Computed values

r2SCAN+U predicts that Ca4MnFe3Si10O30 [P1] has a volume per atom of 11.6 Å³/atom. r2SCAN meta-GGA predicts that Co2NiPt6 [Fmmm] has a volume per atom of 14.0 Å³/atom. r2SCAN meta-GGA gives Y6Ir5Ga7 [P6_3/mcm] a volume per atom of 18.1 Å³/atom. r2SCAN meta-GGA predicts that AcMgOsO6 [P312] has a volume per atom of 13.9 Å³/atom. r2SCAN+rVV10 gives Cs4K2BiP [P-6m2] a volume per atom of 46.1 Å³/atom. r2SCAN meta-GGA predicts that TbZnSn [P63/mmc] has a volume per atom of 23.1 Å³/atom. r2SCAN meta-GGA gives MgZrPd2Bi2 [I-42d] a volume per atom of 22.6 Å³/atom. r2SCAN meta-GGA predicts that Sc3ZrAs4 [Cmmm] has a volume per atom of 20.4 Å³/atom.